Computed values

crystal, space group, functional, result
Sc3Ni2Cu, P-3m1, r2SCAN meta-GGA, DOS near EF (about ±0.4 eV) 0.664 states/eV per atom
Ca1 Pb2 Te3, #71, MN12-SX, calculated band gap 1.9 eV